Simulation summary

[optB86b-vdW] tetragonal Mg4PtCu in I422: electronic density of states near the Fermi level (within about 0.2 eV) = 0.436 states/eV per atom
[PBEsol] tetragonal CaMgLa2 (110) in P4mm, 10.4 Å film: electronic density of states near the Fermi level (within about 0.2 eV) = 1.314 states/eV per atom
[HSE06] MgSc2Au4In in R-3m: electronic density of states near the Fermi level (within about 0.2 eV) = 0.377 states/eV per atom
[PBEsol] Pt8Sb in I4/mmm, (100) surface, 8.4 Å film: electronic density of states near the Fermi level (within about 0.2 eV) = 1.186 states/eV per atom
[LDA] Nb5IrRh4 in P4/mmm: electronic density of states near the Fermi level (within about 0.2 eV) = 0.836 states/eV per atom
[r²SCAN] tetragonal MoRh2Al (110) in P4/mmm, 4.0 Å film: electronic density of states near the Fermi level (within about 0.2 eV) = 1.043 states/eV per atom
[WC] tetragonal Zr3Fe2Cu in P4/mmm: electronic density of states near the Fermi level (within about 0.2 eV) = 0.742 states/eV per atom
[r²SCAN] FeSb2 in Pnnm, (001) surface, 4.7 Å film (remark: doubtful: the average over energy may be far from the value at the Fermi level itself, and can even change the other way): electronic density of states near the Fermi level (within about 0.2 eV) = 0.613 states/eV per atom